Calculated properties

When a gain peak (mostly the antisymmetric deformation of CH3 bonded to N; the lower in wavenumber of 2 such) in the infrared difference spectrum (after less before, reacting groups only, field normal to the surface, 20 cm-1 line width) of the step Si-H* + Hf(NEtMe)4 → Si-Hf(NEtMe)3* + HNEtMe on fully H-covered Si(111) surface (one terminal H per first-layer Si) (1.2 nm² cell) is calculated with r²SCAN+rVV10 (remark: not checked against measurements; this method's intensities are noisy on Si and Ge, and weak ones by twofold or more; the product may have lower forms), the IR intensity gained per cell (single-line equivalent at equal height) is 8.3 km/mol.